Compound & Symmetry & Case & Theory & Remark & Quadrupolar coupling constant of ⁹¹Zr [MHz] & EFG asymmetry (V$_{xx}$ − V$_{yy}$)/V$_{zz}$ \\
\hline
monoclinic ZrO$_2$ & P2$_1$/c & interstitial C atom, charge +3, spin 1/2, about C1 symmetry, nucleus: Zr with 7 O at 2.03 to 2.25 Å and 1 C at 2.65 Å, 2.65 Å from the atom with the most spin & HSE & this charge is never the stable one; the sign means little, as η is near 1 & -35.9 & 0.99 \\